| Crystal | System | Functional | Remark | Result |
|---|---|---|---|---|
| W(110) (clean surface) | reaction HfCp(NMe2)3 → Hf(C5H5)(NMe2)2* + NMe2* (HfCp(NMe2)3 = (cyclopentadienyl)tris(dimethylamido)hafnium) at a full inhibitor layer of diethyl sulfide (bound by Et2S → C2H5S* + C2H5*; 2.7 per nm²), 1.48 nm² cell | r²SCAN+rVV10 | not checked against measurements; from a constrained structure, not a true saddle; the inhibitors move aside, over an unknown barrier | apparent barrier (transition state vs. separated reactants) 1.93 eV; barrier height measured from the adsorbed state 2.71 eV; change in transition-state energy due to the inhibitor (inhibited − uninhibited, most favorable site on each) 4.89 eV |
| complex of a regular Si–Si bond and added Cl close to the Si(001)–SiO₂ interface (structural model 2) | 1.9 Å into the Si from interface 1 | DFT-HSE06 | one site in one model; shallow levels aren't counted; the passivant doesn't stay bonded at the defect; the defect moves or rebonds away from this site; includes a wider rearrangement of the stack | stable defect charge at EF − EV = 0, with EV that of Si 1 e; stable defect charge at the n-type limit of the Si gap (EF = E_CBM) -1 e |
| 4H-CSi | oxygen in an interstitial position adjacent to nitrogen in an interstitial position, 4H polytype, charge 0, spin 1/2, about Cs symmetry, nucleus: C with 1 N at 1.35 Å, 1 O at 1.36 Å and 2 Si at 1.89 Å, 1.35 Å from the atom with the most spin | PBEsol on HSE06 geometries | this charge is never the stable one | ¹³C isotropic hyperfine parameter a_iso -7.18 MHz; dipolar part of the ¹³C hyperfine interaction, (A∥ − A_iso)/2 18.5 MHz; Voronoi spin population of the atom 0.151 electrons |
| zinc oxide (ZnO) | zinc vacancy defect adjacent to a substitutional nitrogen impurity at the oxygen site, charge 0, spin 1/2, about C1 symmetry, nucleus: N with 1 O at 1.37 Å and 2 Zn at 1.99 Å, part of the defect and with the most spin | r²SCAN on HSE06 geometries | this charge is never the stable one; in a test radical the isotropic part was over 25% off the all-electron value | isotropic hyperfine parameter A_iso of ¹⁴N 63.6 MHz; dipolar hyperfine coupling T of ¹⁴N (A∥ = A_iso + 2T) 36.3 MHz |